Computed values

Compound  Symmetry  System  Theory  Remark  Formation energy [eV atom⁻¹]  experiment
Pb2ZrRuO6  No. 25  -  PBE  doubtful  -1.71  -
GeSb2Se4  No. 160  -  rVV10  -  -0.25  -
Be4ReGa  No. 216  -  MACE-MPA-0 (machine-learned potential)  -  -0.07  -
SrTi2SnO6  No. 225  -  PBEsol  -  -2.80  -
ScLu2AlO6  No. 146  -  BLYP  doubtful: it includes the strain energy of another functional's geometry  -3.55  -
In3AlP4  No. 38  -  PBE+D3(BJ)  doubtful: it includes the strain energy of another functional's geometry  -0.28  -
tetrairon nitride  No. 215  -  PET-OMat-S (machine-learned potential)  -  0.21  formation enthalpy = -11.1 kJ/mol (cubic, 298 K)
CdZn3S2Te2  Amm2  Imm2 order  PBE+D3(BJ)  -  -0.56  -
InSn3  No. 225  -  PBEsol  -  0.01  -
Sr2ScNbO6  P4/mmm  -  PBE  doubtful: it includes the strain energy of another functional's geometry  -3.26  -
LaMn2Rh  Ama2  -  PBE  -  -0.12  -
Ge2Sc2S2Te3  No. 8  -  r²SCAN  -  -0.88  -
Ga3ScO6  Cm  -  RPBE  -  -2.08  -
Cs2Mg5Sn3  No. 139  -  PET-OMAD-S (machine-learned potential)  -  -0.25  -
cubic perovskite CaFeO3  Pm-3m  -  PBEsol  -  -2.08  -
ZrMoN2  No. 187  -  PBE  doubtful: it includes the strain energy of another functional's geometry  -0.91  -
Ge2Bi2Se5  Cm  -  LDA  doubtful: it includes the strain energy of another functional's geometry  -0.23  -
ZrNiGe2Si2  No. 5  -  PBEsol  -  -0.19  -
YHf2Zr  No. 187  -  vdW-DF-C09  -  0.08  -
BiGaO3  No. 161  -  SevenNet-l3i5 (machine-learned potential)  -  -1.50  -
TaNbMoP3  No. 156  -  r²SCAN  doubtful: it includes the strain energy of another functional's geometry  -0.91  -
In2GaN3  No. 8  -  LDA  doubtful: it includes the strain energy of another functional's geometry  -0.31  -
W4Se5Te3  No. 156  -  LDA  doubtful: it includes the strain energy of another functional's geometry  -0.13  -
ScInN2  No. 166  -  SCAN  doubtful: it includes the strain energy of another functional's geometry  -1.02  -